HSE06 on r2SCAN geometries predicts that an H atom (neighbours Ga at 1.63 Å (which has 4 O), In at 2.15 Å (5 O); nearest O at 2.49 and 2.53 Å) at an O vacancy holding two H (charge 0; as two H on metals; the missing O was bonded to 2 In, 1 Ga and 1 Zn; nearest metals Ga at 1.7 Å, Zn at 2.1 Å, In at 2.5 Å, In at 2.8 Å and Ga at 2.9 Å) in low-density a-InGaZnO4 model with ρ = 5.53 g·cm⁻³ (remark: such values missed their lab check, which had only other elements; a learned potential made the glass) has a ²H quadrupole coupling C_Q (eQV_zz/h) of 0.076 MHz and an asymmetry parameter of the nuclear quadrupole interaction of 0.09. HSE06 on r2SCAN geometries predicts that an H atom (neighbours Zn at 1.68 Å (which has 3 O), In at 1.83 Å (5 O); nearest O at 2.66 and 2.77 Å) at an O vacancy holding one H (charge -1; as H on metal; the missing O was bonded to 3 In; nearest metals In at 1.8 Å, In at 2.0 Å, In at 2.5 Å, Zn at 2.6 Å and In at 3.6 Å) in a-In–Ga–Zn–O with cation ratio In:Ga:Zn = 3:1:1 (remark: such values missed their lab check, which had only other elements; a learned potential made the glass; metals trap two of the electrons, and in HSE06 such forms are almost never as stable as charge +1) has a ²H quadrupole coupling C_Q (eQV_zz/h) of 0.079 MHz and an asymmetry parameter of the nuclear quadrupole interaction of 0.15.